According to DFT (r2SCAN), the Ca-Rh-Pt-Sn compound Ca₂RhPtSn₄ (space group Amm2) has a nearest-neighbour bond length d(Rh–Sn) of 2.73 angstrom, a nearest-neighbour bond length d(Pt–Sn) of 2.78 angstrom, a nearest-neighbour bond length d(Ca–Rh) of 3.02 angstrom and a nearest-neighbour bond length d(Ca–Pt) of 3.04 angstrom. At the DFT (r2SCAN) level, bismuth zinc platinum oxide (Bi₂ZnPtO₆) (space group P2₁/c) shows a nearest-neighbour bond length d(Pt–O) of 2.02 angstrom, a nearest-neighbour bond length d(Zn–O) of 2.08 angstrom and a nearest-neighbour bond length d(Bi–O) of 2.32 angstrom. According to DFT (r2SCAN), sodium cerium yttrium sulfide (Na₃Ce₂YS₆) (space group C2/m) has a nearest-neighbour bond length d(Y–S) of 2.76 angstrom, a nearest-neighbour bond length d(Ce–S) of 2.85 angstrom and a nearest-neighbour bond length d(Na–S) of 2.93 angstrom. According to DFT (r2SCAN), Ba4PtGa4 (space group P42/nmc) has a nearest-neighbour bond length d(Pt–Ga) of 2.73 angstrom and a nearest-neighbour bond length d(Ba–Pt) of 2.99 angstrom. According to r2SCAN+rVV10, lanthanum ruthenium iridium bromide (La₆RuIr₂Br₃) (space group C2/m) has a nearest-neighbour bond length d(La–Ru) of 2.81 angstrom, a nearest-neighbour bond length d(La–Ir) of 2.84 angstrom and a nearest-neighbour bond length d(La–Br) of 3.34 angstrom. According to r2SCAN+rVV10, barium zinc antimonide (Ba₂Zn₂Sb₃) (space group C2/m) has a nearest-neighbour bond length d(Zn–Sb) of 2.72 angstrom and a nearest-neighbour bond length d(Ba–Sb) of 3.37 angstrom. According to DFT (r2SCAN), KCa(NH₂)₃ (space group P2₁/c) has a nearest-neighbour bond length d(N–H) of 1.02 angstrom, a nearest-neighbour bond length d(Ca–N) of 2.45 angstrom and a nearest-neighbour bond length d(K–N) of 2.87 angstrom. At the DFT (r2SCAN) level, the Li-Ce-Ni compound LiCeNi₄ (space group F4̄3m) shows a smallest nickel–nickel separation d_min of 2.41 angstrom, a nearest-neighbour bond length d(Ce–Ni) of 2.85 angstrom and a nearest-neighbour bond length d(Li–Ni) of 2.85 angstrom. According to r2SCAN+rVV10, sodium barium scandium chloride (NaBaScCl₆) (space group P3̄1c) has a nearest-neighbour bond length d(Sc–Cl) of 2.49 angstrom, a nearest-neighbour bond length d(Na–Cl) of 2.74 angstrom and a nearest-neighbour bond length d(Ba–Cl) of 3.07 angstrom. At the r2SCAN+rVV10 level, C₁₄H₈AgN₃O₃ (space group P1̄) shows a nearest-neighbour bond length d(C–H) of 1.08 angstrom, a smallest carbon–carbon separation d_min of 1.22 angstrom, a nearest-neighbour bond length d(O–N) of 1.24 angstrom, a nearest-neighbour bond length d(C–N) of 1.33 angstrom and a nearest-neighbour bond length d(Ag–N) of 2.18 angstrom. According to DFT (r2SCAN), nickel platinum germanide (NiPt₆Ge) (space group Fmmm) has a nearest-neighbour bond length d(Ni–Pt) of 2.61 angstrom, a nearest-neighbour bond length d(Pt–Ge) of 2.61 angstrom and a smallest platinum–platinum separation d_min of 2.73 angstrom. According to r2SCAN+U, CsCoVF6 (space group P-1) has a nearest-neighbour bond length d(V–F) of 1.91 angstrom, a nearest-neighbour bond length d(Co–F) of 1.99 angstrom and a nearest-neighbour bond length d(Cs–F) of 3.11 angstrom. At the r2SCAN+rVV10 level, sodium thallium plutonium selenide (NaTl₃Pu₂Se₆) (space group C2/m) shows a nearest-neighbour bond length d(Pu–Se) of 2.81 angstrom, a nearest-neighbour bond length d(Na–Se) of 2.98 angstrom and a nearest-neighbour bond length d(Tl–Se) of 3.20 angstrom. At the r2SCAN+rVV10 level, magnesium scandium indium chloride (MgScInCl₆) (space group P3̄1c) shows a nearest-neighbour bond length d(Sc–Cl) of 2.49 angstrom, a nearest-neighbour bond length d(Mg–Cl) of 2.50 angstrom and a nearest-neighbour bond length d(In–Cl) of 3.12 angstrom. According to r2SCAN+rVV10, AcBrClF (space group R3m) has a nearest-neighbour bond length d(Ac–F) of 2.51 angstrom, a nearest-neighbour bond length d(Ac–Cl) of 3.05 angstrom and a nearest-neighbour bond length d(Br–F) of 3.22 angstrom. At the DFT (r2SCAN) level, niobium molybdenum nitride (NbMoN) (space group P4/nmm) shows a nearest-neighbour bond length d(Mo–N) of 2.15 angstrom and a nearest-neighbour bond length d(Nb–N) of 2.20 angstrom. According to r2SCAN+rVV10, YBr (space group R-3m) has a nearest-neighbour bond length d(Y–Br) of 2.90 angstrom. At the DFT (r2SCAN) level, palladium indium sulfide (Pd₇InS₂) (space group I4/mmm) shows a nearest-neighbour bond length d(Pd–S) of 2.45 angstrom, a nearest-neighbour bond length d(Pd–In) of 2.84 angstrom and a smallest palladium–palladium separation d_min of 2.84 angstrom. According to r2SCAN+rVV10, Ca3SbP (space group C2/m) has a nearest-neighbour bond length d(Ca–P) of 2.72 angstrom and a nearest-neighbour bond length d(Ca–Sb) of 3.13 angstrom. At the DFT (r2SCAN) level, Ru₂Sb₃Te (space group Pm) shows a nearest-neighbour bond length d(Ru–Sb) of 2.61 angstrom and a nearest-neighbour bond length d(Ru–Te) of 2.64 angstrom. At the r2SCAN+U level, CuFe2H2As2O10 (space group P-1) shows a nearest-neighbour bond length d(H–O) of 0.99 angstrom, a nearest-neighbour bond length d(As–O) of 1.66 angstrom, a nearest-neighbour bond length d(Cu–O) of 1.89 angstrom and a nearest-neighbour bond length d(Fe–O) of 1.91 angstrom. According to DFT (r2SCAN), the Mg-Rh-Zn-In compound MgRh₄Zn₂In (space group P4/mmm) has a nearest-neighbour bond length d(Mg–Rh) of 2.64 angstrom, a nearest-neighbour bond length d(Rh–Zn) of 2.64 angstrom and a nearest-neighbour bond length d(Rh–In) of 2.67 angstrom. According to DFT (r2SCAN), LaPt2 (space group P6/mmm) has a smallest platinum–platinum separation d_min of 2.59 angstrom and a nearest-neighbour bond length d(La–Pt) of 3.26 angstrom. At the DFT (r2SCAN) level, calcium cobalt rhodium boride (Ca₂CoRh₄B₄) (space group Fmmm) shows a nearest-neighbour bond length d(Co–B) of 2.02 angstrom, a nearest-neighbour bond length d(Rh–B) of 2.13 angstrom and a nearest-neighbour bond length d(Ca–B) of 2.94 angstrom.